Simulation summary

C14 HfAl2(10-10) surface, slab thickness = 13.5 Å
functional: DFT (PBEsol)
average DOS within approximately ±0.2 eV of the Fermi level: 0.450 states/eV per atom

Sn2CGe in R3m
functional: revPBE
average DOS within approximately ±0.2 eV of the Fermi level: 0.183 states/eV per atom
average electron speed at the Fermi level: 4.442 10⁵ m/s